First-principles data

| Formula | Space group | System | Method | Remark | Result |
|---|---|---|---|---|---|
| hexagonal mercury(I) bromide | P63mc | - | rev-vdW-DF2 | doubtful | DOS near E_F (about ±0.2 eV) 0.478 states/eV per atom; ⟨v_F⟩ 3.372 10⁵ m/s |
| hexagonal Li2NF | P-6m2 | at p = 5 GPa | GGA-PBEsol | - | DOS near E_F (about ±0.2 eV) 0.101 states/eV per atom |
| monoclinic PtTiSe4 | P2/m | - | vdW-DF-C09 | doubtful: it includes the strain energy of another functional's geometry | ΔE_f -0.67 eV/atom |
| Ti3VB4 | Pm | +3% biaxial strain in the (001) plane | r²SCAN | - | DOS near E_F (about ±0.2 eV) 0.504 states/eV per atom |
| trigonal ZnCdSe2 | P3m1 | - | GGA-PBEsol | - | lowest ω_opt(Γ) (< 0 if imaginary) 40.24 1/cm |
| rhombohedral AlIn2Sc2N5 | R3m | +1.6% isotropic strain within the (0001) plane | PET-OMat-S+D3(BJ) (machine-learned potential) | - | volume 11.5 A^3/atom |
| Nb5MoC3B3 | P3m1 | - | GGA-PBEsol | - | DOS near E_F (about ±0.4 eV) 0.444 states/eV per atom |
| tetragonal Ti2CaSrO6 | P4/mmm | at p = 8 GPa | PET-OMat-S (machine-learned potential) | - | volume 11.5 A^3/atom |
| trigonal Ge5Si | P3m1 | +2.25% isotropic strain within the (11-20) plane | GGA-PBEsol | - | lowest ω_opt(Γ) (< 0 if imaginary) 54.67 1/cm |
| SnMg2Br6 | - | 2D sheet, -1.6% in-plane biaxial strain | GGA-PBE | - | electron affinity 3.36 eV |
| Pd2Ni3 | C2/m | spins alternating (010) planes | r²SCAN | doubtful | DOS near E_F (about ±0.4 eV) 1.148 states/eV per atom |
| NiMn2Te4 | Fd-3m | - | SevenNet-l3i5 (machine-learned potential) | - | ΔE_f -0.16 eV/atom |